According to r2SCAN+rVV10, titanium selenide (Ti3Se4) (P6_3/m) has a bulk modulus of 67 GPa.
According to DFT-r2SCAN, the Pd-Zn-In compound Pd6Zn3In (P2_1/m) has a bulk modulus of 157 GPa.
According to DFT-r2SCAN, scandium cobalt phosphide (ScCo3P2) (C2/m) has a bulk modulus of 207 GPa.
According to DFT-r2SCAN, the Fe-Al compound Fe8Al (R-3) has a bulk modulus of 164 GPa.
At the r2SCAN+U+rVV10 level, double perovskite NiMnSc2O6 shows a bulk modulus of 208 GPa.
At the r2SCAN+rVV10 level, GdSbI6 (R3) shows a bulk modulus of 12 GPa.
At the r2SCAN+rVV10 level, Cu2CdSiSe4 (Pmn21) shows a bulk modulus of 70 GPa.
According to DFT-r2SCAN, CsAsSe2 (P2_1/c) has a bulk modulus of 12 GPa.
At the DFT-r2SCAN level, the Th-Al compound Th2Al (I4/mcm) shows a bulk modulus of 69 GPa.
At the DFT-r2SCAN level, LaNiC2 (Amm2) shows a bulk modulus of 141 GPa.
At the DFT-r2SCAN level, the Sc-Re-Al compound ScReAl (Imma) shows a bulk modulus of 158 GPa.
According to r2SCAN+rVV10, Sr5Mn5O13 (P4/m) has a bulk modulus of 141 GPa.
According to DFT-r2SCAN, NiAs-type PdTe has a bulk modulus of 105 GPa.
According to r2SCAN+rVV10, Mg4HgS5 (R3m) has a bulk modulus of 61 GPa.
At the DFT-r2SCAN level, Sc3SiS2 (Cmcm) shows a bulk modulus of 105 GPa.
At the r2SCAN+U level, chromium titanium oxide (CrTi2O6) (P-1) shows a bulk modulus of 168 GPa.